DFT results

amorphous SiO2 surface bearing 4.1 OH per square nanometer, etch step (*O)3Si(OH) + HCOOH(g) → (*O)2Si(OCHO)(OH) + *OH (HCOOH breaking the Si-O back bond), Si center with Si-O distances of 1.59, 1.62, 1.64 and 1.65 Å before reaction, 1.62 Å bond cleaved, 1.45 nm² simulation cell by transition-state theory on rev-vdW-DF2//r2SCAN+rVV10 (remark: r2SCAN+rVV10 missed its lab check on barriers; one patch of a glass that a learned potential made; one site of one small amorphous model; the saddle may be that of another motion; the surface is metastable, as it has a lower form) -> log10(r/s⁻¹) for barrier crossing per vacant site from the gas at 1 Torr and 250 °C -4.7, log10(r/s⁻¹) for barrier crossing per vacant site from the gas at 1 Torr and 600 °C -2.3, log₁₀ of the surface reaction rate constant k (s⁻¹) from the adsorbed state at 25 °C -11.1, log₁₀ of the surface reaction rate constant k (s⁻¹) from the adsorbed state at 250 °C -1.1, log₁₀ of the surface reaction rate constant k (s⁻¹) from the adsorbed state at 600 °C 4.3